Simulation summary

| compound | system | method | remark | initial-state O 1s core-level shift (CLS) from the mean O binding energy in the defect-free film [eV] | O 1s binding energy shift without final-state effects, relative to the same atom in the absence of the defect [eV] |
|---|---|---|---|---|---|
| amorphous In-Zn oxide (In:Zn = 5:1) | O atom (bonded to 3 In; to 4 In without the defect; 1.57 Å from the defect) at an O vacancy (charge +2; the missing O was bonded to 3 In and 1 Zn; nearest metals Zn at 1.3 Å, In at 2.3 Å, In at 2.4 Å, In at 2.9 Å and Zn at 3.2 Å) | DFT (r2SCAN) | not checked against measurements; a learned potential made the glass; includes a lasting rearrangement of the glass; without the cell's charged background, about 0.2 eV higher per unit of positive charge; with the core hole its sign may differ | 0.26 | 0.27 |
| amorphous indium gallium zinc oxide with an atomic ratio of In:Ga:Zn = 10:1:1 | O atom (bonded to 2 In and 1 Ga; 2.85 Å from the defect) at interstitial H (charge -1; as H on metal; nearest metals In at 1.8 Å, Ga at 2.3 Å, In at 2.9 Å, In at 2.9 Å and In at 3.7 Å) | DFT (r2SCAN) | not checked against measurements; a learned potential made the glass; usually not the lowest form at this charge; without the cell's charged background, about 0.2 eV higher per unit of positive charge; with the core hole its sign may differ | -0.10 | -0.02 |
| amorphous indium gallium zinc oxide with an atomic ratio of In:Ga:Zn = 4:1:1 | O atom (bonded to 4 In; 2.60 Å from the defect) at an O vacancy (charge +2; the missing O was bonded to 4 In; nearest metals In at 2.2 Å, In at 2.5 Å, In at 2.5 Å, In at 2.6 Å and In at 3.1 Å) | DFT (r2SCAN) | not checked against measurements; a learned potential made the glass; without the cell's charged background, about 0.2 eV higher per unit of positive charge; with the core hole its sign may differ | 0.51 | 0.59 |
| amorphous GaZnO_x (Ga/Zn = 2/1) | O atom (bonded to 2 Ga and 1 Zn; 3.89 Å from the defect) at interstitial H (charge -1; as a hydroxyl; nearest metals Ga at 2.5 Å, Ga at 2.7 Å, Ga at 3.1 Å, Ga at 3.3 Å and Ga at 3.3 Å) | DFT (r2SCAN) | not checked against measurements; a learned potential made the glass; metals trap two of the electrons; includes a lasting rearrangement of the glass; without the cell's charged background, about 0.2 eV higher per unit of positive charge; with the core hole its sign may differ | -0.35 | -0.03 |
| amorphous InGaO_x (In/Ga = 1/2) | O atom (bonded to 3 Ga; 2.70 Å from the defect) at interstitial H (charge -1; as a hydroxyl; nearest metals Ga at 2.4 Å, In at 2.8 Å, Ga at 2.9 Å, Ga at 3.1 Å and Ga at 3.4 Å) | DFT (r2SCAN) | not checked against measurements; a learned potential made the glass; metals trap two of the electrons, and in HSE06 such forms are almost never as stable as charge +1; without the cell's charged background, about 0.2 eV higher per unit of positive charge; with the core hole its sign may differ | 0.18 | 0.08 |
| amorphous Ga-Zn oxide (Ga:Zn = 1:5) | O atom (bonded to 4 Zn; 3.58 Å from the defect) at interstitial H (charge -1; as a hydroxyl; nearest metals Zn at 2.4 Å, Zn at 2.5 Å, Zn at 2.5 Å, Zn at 2.6 Å and Ga at 2.8 Å) | DFT (r2SCAN) | not checked against measurements; a learned potential made the glass; metals trap two of the electrons, and in HSE06 such forms are almost never as stable as charge +1; includes a lasting rearrangement of the glass; without the cell's charged background, about 0.2 eV higher per unit of positive charge; with the core hole its sign may differ | 0.49 | -0.05 |
| amorphous indium gallium zinc oxide with an atomic ratio of In:Ga:Zn = 2:3:1 | O atom (bonded to 3 Ga; 3.14 Å from the defect) at interstitial H (charge -1; as a hydroxyl; nearest metals In at 2.6 Å, Ga at 2.8 Å, In at 2.9 Å, Ga at 3.0 Å and In at 3.1 Å) | DFT (r2SCAN) | not checked against measurements; a learned potential made the glass; metals trap two of the electrons, and in HSE06 such forms are almost never as stable as charge +1; includes a lasting rearrangement of the glass; without the cell's charged background, about 0.2 eV higher per unit of positive charge; with the core hole its sign may differ | 0.32 | 0.13 |
| amorphous In2O3 (a-In2O3) | O atom (bonded to 4 In; 3.16 Å from the defect) at interstitial H (charge -1; as H on metal; nearest metals In at 1.7 Å, In at 3.1 Å, In at 3.1 Å, In at 3.2 Å and In at 3.5 Å) | DFT (r2SCAN) | not checked against measurements; a learned potential made the glass; usually not the lowest form at this charge; includes a lasting rearrangement of the glass; without the cell's charged background, about 0.2 eV higher per unit of positive charge; with the core hole its sign may differ | -0.24 | 0.03 |
| amorphous GaZnO_x (Ga/Zn = 1/1) | O atom (neighbours Ga at 1.87 Å (which has 4 O), Ga at 1.88 Å (2 O), Zn at 1.93 Å (4 O); 2.73 Å from the defect) at an O vacancy holding one H (charge -1; as H on metal; the missing O was bonded to 2 Ga and 2 Zn; nearest metals Ga at 1.1 Å, Ga at 1.7 Å, Zn at 2.3 Å, Zn at 2.4 Å and Zn at 3.5 Å) | DFT (r2SCAN) | not checked against measurements; a learned potential made the glass; metals trap two of the electrons; without the cell's charged background, about 0.2 eV higher per unit of positive charge; with the core hole its sign may differ | -0.04 | 0.42 |
| amorphous InZnO_x (In/Zn = 1/2) | O atom (bonded to 3 In and 1 Zn; 3.41 Å from the defect) at an O vacancy (charge +2; the missing O was bonded to 2 In and 2 Zn; nearest metals Zn at 2.2 Å, Zn at 2.7 Å, In at 2.8 Å, In at 3.0 Å and Zn at 3.1 Å) | DFT (r2SCAN) | not checked against measurements; a learned potential made the glass; without the cell's charged background, about 0.2 eV higher per unit of positive charge; with the core hole its sign may differ | 0.13 | 0.14 |
| amorphous indium gallium zinc oxide with an atomic ratio of In:Ga:Zn = 1:1:4 | O atom (bonded to 1 In, 1 Ga and 1 Zn; 3.15 Å from the defect) at an O vacancy (charge +2; the missing O was bonded to 2 In and 2 Zn; nearest metals Zn at 2.2 Å, Zn at 2.2 Å, Ga at 2.7 Å, In at 2.8 Å and In at 2.9 Å) | DFT (r2SCAN) | not checked against measurements; a learned potential made the glass; without the cell's charged background, about 0.2 eV higher per unit of positive charge; with the core hole its sign may differ | 0.03 | 0.39 |
| amorphous In-Ga-Zn oxide (In:Ga:Zn = 3:1:1) | O atom (bonded to 2 In and 1 Zn; to 3 In and 1 Zn without the defect; 2.18 Å from the defect) at an O vacancy holding one H (charge +1; as H on metal; the missing O was bonded to 2 In and 2 Zn; nearest metals Zn at 1.9 Å, Zn at 1.9 Å, In at 2.1 Å, In at 2.5 Å and Zn at 3.7 Å) | DFT (r2SCAN) | not checked against measurements; a learned potential made the glass; without the cell's charged background, about 0.2 eV higher per unit of positive charge; with the core hole its sign may differ | -0.18 | 0.03 |